uncovered (0001) face of ruthenium, band of the antisymmetric N-H stretch of NH2 bonded to N and Ru (one mode per cell) at the reacting site after the step N2H4 → NHNH2* + H* (N2H4 dissociates at a bond to H), 1.0 nm² cell
functional: DFT (PBEsol)
remark: such values missed their lab check in r2SCAN+rVV10; the product may have lower forms
harmonic frequency ω: 3356 cm^-1

diamond cubic Si [Fd3̄m, #227], defect pair of substitutional Bi and substitutional C, charge 0, C3v symmetry, local vibrational mode: the only one, 2-fold degenerate
functional: PBEsol at r²SCAN's lattice
harmonic frequency calculated in the 64-atom host supercell with one k-point: 689 cm^-1